First-principles data

Ti₃FeRbO₈ (Cm) / r2SCAN+U / energy of formation: -2.9 eV per atom
CoV (Pm3̄m), (111) facet / DFT-r2SCAN / work function: 3.6 eV
InMgAgSe₃ (Cm) / r2SCAN+rVV10 with the gap of HSE06, with independent particles / highest principal refractive index at 1550 nm: 2.53
TlSnI3 (Cmcm) / DFT-HSE06 / complexity factor of the electrons in HSE06: 1.2 / electron mass in HSE06, in the lightest direction: 0.20 mₑ / electron mass in HSE06, in the heaviest direction: 0.76 mₑ / least vertical distance from the electrons' band to the next, near its edge, in HSE06: 0.36 eV / assured complexity factor of the electrons in HSE06: 1.2 / assured density-of-states mass of the electrons in HSE06: 0.39 mₑ
Ga₂Ta₅As (Fmmm) / G0W0@r2SCAN / lifetime of electrons at 2 eV by G0W0: 9.0 fs / inelastic mean free path of electrons at 2 eV by G0W0: 2.8 nm / inelastic mean free path of electrons at 5 eV by G0W0: 0.5 nm / lifetime of holes at 2 eV by G0W0: 6.6 fs / inelastic mean free path of holes at 2 eV by G0W0: 1.2 nm
CuAl5Se8 (F-43m) / HSEsol / calculated band gap: 1.7 eV
La2O2Te (I4/mmm) / DFT-r2SCAN / electronic permittivity by r2SCAN: 6.18
Li2MgSiTe4 (I-42m) / PBEsol, with HSE06's band energies / acoustic phonons' share of the electrons' resistance, to the nearest 5%: 5 % / momentum relaxation time of electrons: 33 fs / electron mobility from full matrix elements, along the best axis: 150 cm²/(V s) / size of the Seebeck coefficient with 10¹⁸ electrons per cm³, by that model: 390 μV/K / electrons' density-of-states mass on HSE06's bands: 0.67 mₑ / electron mobility in the basal plane, where the crystal is tetragonal, trigonal or hexagonal: 150 cm²/(V s)